[DFT (PBEsol)] ZnSiO3 (space group R3c, #161): computed bandgap energy = 3.67 eV
[HISS+SOC] Ag2SnS2Se (space group Cmc2_1, #36), (100) face, film thickness 18.3 Å: ionisation energy = 6.21 eV